Computed values

Al₅Sb₃Se₃ in Pmm2, orthorhombic by DFT-PBEsol -> effective mass of electrons 0.20 m0